Calculated properties

| formula | symmetry | case | theory | remark | formation energy E_f [eV] |
|---|---|---|---|---|---|
| Ti4CdAlC2 | P-6m2 | neutral Al vacancy, 32-atom cell, from the pure elements | DFT-PBEsol | - | 3.0 |
| BaSrNiAsO₆ | F-43m, no. 216 | neutral Ba-site vacancy (VBa), 40-atom cell, chemical potentials of the pure elements | DFT-PBE | doubtful: it includes the strain energy of another functional's geometry | 8.0 |
| InGaSbAs | P3m1, no. 156 | neutral In-site vacancy (VIn), 36-atom cell, chemical potentials of the pure elements | LAK | doubtful: it includes the strain energy of another functional's geometry | 3.5 |
| CdHgSSe | P3m1 | neutral Se interstitial, 36-atom cell, from the pure elements | DFT-PBEsol | doubtful: it includes the strain energy of another functional's geometry | 1.7 |
| BaS₂ | C2/c, no. 15 | neutral Ba-site vacancy (VBa), 24-atom cell, Ba-rich growth conditions | SevenNet-l3i5 (machine-learned potential) | - | 4.8 |
| α-FeF₃ | - | neutral Fe-site vacancy (VFe), 32-atom cell, F-rich growth conditions | DFT-PBEsol | not the ground state; doubtful | -3.0 |
| Ti₅CN₄ | C2/m, no. 12 | neutral Ti-site vacancy (VTi) (next to 6 N), 30-atom cell, chemical potentials of the pure elements | DFT-r2SCAN | doubtful: it includes the strain energy of another functional's geometry | 3.3 |
| wurtzite AlP | - | neutral Al antisite on the P site (AlP), 36-atom cell, Al-rich growth conditions | MACE-MPA-0+D3(BJ) (machine-learned potential) | - | 2.2 |
| CdZnSeTe | P3m1, no. 156 | neutral Zn-site vacancy (VZn), 36-atom cell, chemical potentials of the pure elements | PET-MAD-S 1.6 (machine-learned potential) | - | 2.8 |
| HfSi₅N₈ | I-4, no. 82 | neutral N-site vacancy (VN) (next to 3 Si), 28-atom cell, chemical potentials of the pure elements | revTPSS | doubtful: it includes the strain energy of another functional's geometry | 4.7 |
| Ga2Al2PAs3 | P-4m2 | neutral Al-on-As antisite (next to 2 Al and 2 Ga), under +0.5% of biaxial strain in the (001) plane (on the ordered crystal's own axes), 32-atom cell, from the pure elements | PET-MAD-S 1.6+D3(BJ) (machine-learned potential) | - | 3.6 |
| Mg₃ZnO₄ | R-3m, no. 166 | neutral Mg antisite on the Zn site (MgZn), 32-atom cell, chemical potentials of the pure elements | DFT-PBEsol | - | -2.9 |
| PbTi3O8 | Cmmm | neutral O vacancy (next to 1 O, 1 Pb and 2 Ti), 24-atom cell, from the pure elements | DFT-r2SCAN | - | 1.4 |
| Ti₂WMoSi₄ | Pmm2, no. 25 | neutral Si-site vacancy (VSi) (next to 1 Mo, 6 Si, 4 Ti and 1 W), 32-atom cell, chemical potentials of the pure elements | DFT-PBEsol | - | 2.4 |
| In₂Ga₂N₃As | Pm, no. 6 | neutral N-site vacancy (VN) (site 3 of 3), 32-atom cell, chemical potentials of the pure elements | RPBE | doubtful: it includes the strain energy of another functional's geometry | 1.5 |
| epsilon-Ti2N | P42/mnm | neutral N vacancy, 24-atom cell, N-rich | PET-OMat-S (machine-learned potential) | - | 4.3 |